DFT results

Crystal, Case, Theory, Remark, Result
Ru adatom on free-standing monolayer 2H-MoTe2, -, HSE06, "the same atoms are lower as another defect; such sites, shapes and spins missed their lab check", "vertical height of Ru above the outermost atomic layer of the monolayer, charge state 0 1.20 Å; Bader (QTAIM) charge of the Ru atom, q = 0 -0.11 e; M_tot (spin only, q = -1) 1 Bohr magnetons; nearest-neighbour Ru–Te distance in charge state -1 2.46 Å; vertical height of Ru above the outermost atomic layer of the monolayer, charge state -1 1.15 Å; Bader (QTAIM) charge of the Ru atom, q = -1 -0.28 e"
α-cristobalite SiO2(101) slab with a surface concentration of 4.9 F atoms per nm², "etch step (*O)3SiF + F(g) → (*O)2SiF2 + *O• (F• breaking the Si-O back bond, from the Si side), lateral cell area of 1.63 nm²", transition-state theory on ωB97M-V//r²SCAN+rVV10, r2SCAN+rVV10 missed its lab check on barriers; a barrierless path may exist; semilocal DFT tends to lower or remove radicals' barriers, "lg(r/s⁻¹) per free surface site at 25 °C, starting from the gas at a pressure of 1 Torr 3.1; lg(r/s⁻¹) per free surface site at 250 °C, starting from the gas at a pressure of 1 Torr 3.5; lg(r/s⁻¹) per free surface site at 600 °C, starting from the gas at a pressure of 1 Torr 3.7; log10 of the unimolecular rate constant in s⁻¹ at 25 °C, adsorbed state to transition state 9.5"